Q: What does LAK + Boltzmann transport give for Al-terminated CsCl-type NiAl(100) with an ordered adlayer of one O atom per primitive surface cell (primitive surface cell) (remark: the same calculation in r2SCAN missed its lab check on pure metals; the layer's order was imposed; the layer has no moiré or disorder to scatter from)?
A: The non-specularity 1 − p of electron scattering (0 if specular) is 0.342 and the (ρ$_{film}$ − ρ$_{0}$)·t/2 for a thick film with two identical surfaces is 3.86 μΩ cm nm.

Q: What does r2SCAN+rVV10 give for SiCl$_{4}$ on the chlorinated monoclinic HfO$_{2}$($\bar{1}$11) slab, terminal Cl at 2.3 nm⁻² and bridging Cl at 6.9 nm⁻² (not dissociated, surface concentration 0.76E14 cm-2)?
A: The substrate deformation energy E$_{def}$,sub is 0.00 eV, the ΔE$_{def}$ of the adsorbate is 0.00 eV, the ΔE$_{int}$ of the deformed adsorbate and slab is -0.36 eV, the change in nonlocal dispersion energy on adsorption is -0.28 eV, the change in zero-point vibrational energy on adsorption is 0.01 eV and the highest harmonic vibrational frequency of the adsorbate is 617 1/cm.

Q: What does ωB97M-V//ωB97X-D3(BJ) give for the gas-phase dissociation SiCl2(OMe)⁻ → SiCl(OMe) + Cl⁻ (remark: not checked against measurements)?
A: The D(0 K) is 1.66 eV.

Task: estimate the scalar-relativistic ωB97M-V result for an isolated pair of neutral Se and Bi atoms (lowest electronic state found, head-on collision, by centre-of-mass energy) (remark: not checked against measurements; lacks spin-orbit coupling, which matters here).
Answer: turning-point distance for a collision energy of 1 eV 1.948 Å, turning-point distance for a collision energy of 3 eV 1.873 Å, turning-point distance for a collision energy of 10 eV 1.712 Å, turning-point distance for a collision energy of 30 eV 1.494 Å and turning-point distance for a collision energy of 100 eV 1.210 Å

Task: estimate the r2SCAN ΔSCF on HSE06 geometries result for a Si atom (bonded to 4 O at 1.63 to 1.64 Å; 5.5 Å into the amorphous SiO2 from the interface) in a stack of amorphous InGaZnO$_{4}$ capped with amorphous SiO$_{2}$ (model no. 2) (remark: atoms' shifts narrowly missed their lab check; one small model of the interface; the frozen core made Si's shifts 12% too large in test molecules).
Answer: Si 2p BE shift (reference: mean peak position inside the amorphous SiO$_{2}$ film) -0.03 eV

Task: estimate the harmonic free energies on rev-vdW-DF2 result for an adlayer of atomic I on Si/Ti-terminated Ti5Si3(0001) (1.44 nm² cell) (remark: not checked against measurements; rough, and ignores reactions).
Answer: equilibrium adlayer density at 200 °C in 10 Pa I2 6.3 per nm², equilibrium adlayer density at 300 °C in 10 Pa I2 6.3 per nm² and equilibrium adlayer density at 400 °C in 10 Pa I2 6.3 per nm²

Q: What does PBEsol (partly with r2SCAN force constants) + T-matrix and Boltzmann transport give for a substitutional Gd impurity at the Mg site (Gd$_{Mg}$) in MgO [Fm$\bar{3}$m] (charge state +1, free-carrier scattering neglected) (remark: the same calculation in r2SCAN missed its lab check on dopants that give free carriers; the defect's scattering is probably a little low)?
A: The defect concentration for a 10% reduction in lattice thermal conductivity at 300 K is 1.6e+19 per cm³ and the defect concentration for a 50% reduction in lattice thermal conductivity at 300 K is 2.3e+20 per cm³.

Task: estimate the PBE0-D3(BJ)//ωB97X-D3(BJ) result for the gas-phase dissociation tBuCOOH → (CH3)2CC(O)OH + CH3 (parent molecule: pivalic acid) (remark: not checked against measurements).
Answer: bond dissociation energy at 0 K 3.12 eV

Task: estimate the r2SCAN+rVV10//rev-vdW-DF2 result for the reaction [RuCl2(CO)3]2(g) → 2 Ru(s) + 3 C(s) + 3 CO2(g) + 2 Cl2(g) (remark: this method missed its lab check, putting depositions too far uphill).
Answer: reaction energy without zero-point or thermal corrections 2.83 eV, ΔG$_{rxn}$ (200 °C, each gas at 1 bar) 0.57 eV, ΔG$_{rxn}$ (300 °C, each gas at 1 bar) 0.13 eV and ΔG$_{rxn}$ (400 °C, each gas at 1 bar) -0.30 eV

Task: estimate the B3LYP-D4/C-PCM result for the first intermediate in the aqueous cleavage of the Si-N bond of Si(NH2)3-NH2 (a cluster model of silicon nitride) by acid hydrolysis with H3O⁺ (3 further explicit waters, etchant at 1 mol/L, associative path; at this point: adduct).
Answer: length of the Si–N bond to the leaving group 1.962 Å, Si–O distance to the incoming group 1.938 Å and entering group–reaction centre–leaving group bond angle 179 deg

Q: What does r2SCAN+rVV10 give for free-standing wz-GaN(10$\bar{1}$0) (bulk space group P6_3mc, thickness of 6 cation layers) (1 adsorbed H$_{2}$O per face in a 2×1 cell (33 Å²)) (remark: this method missed its lab check)?
A: The surface energy γ (mean of both faces, relative to the crystal and free H2O at 0 K) is 0.79 J/m2 and the [E(slab + n H$_{2}$O) − E(bare slab) − n E(H$_{2}$O)]/n is -2.703 eV.

Q: What does DFT-r2SCAN give for Y-doped wurtzite Al$_{0.67}$Sc$_{0.33}$N with Y on 8.33% of cation sites ((0001) epitaxial film, 0% biaxial strain, alloy modeled by one Al$_{28}$Sc$_{16}$Y$_{4}$N$_{48}$ SQS) (remark: the same calculation in r2SCAN+rVV10 missed its lab check)?
A: The k$_{t}$^2 is 20.5 %.